Simulation summary

With r2SCAN, we obtain for SiZr6 in P21/m, no. 11 a magnetic moment per atom of 0.00 μB/atom. Calculations on As2Mn2Sr in Pnma, no. 62 with r2SCAN yield a magnetic moment per atom of 0.00 μB/atom. With r2SCAN, we obtain for iridium monoboride in I41md, no. 109 an average volume per atom of 10.6 Å³ per atom. Calculations on BaSe4W in Pnma, no. 62 with r2SCAN+rVV10 yield a calculated bandgap energy of 1.05 eV.